Calculated properties

compound  symmetry  theory  mean atomic volume [Å³/atom]
CaMgSe2  R-3m  vdW-DF-C09  23
TiMoGe4  C2/m  r2SCAN  15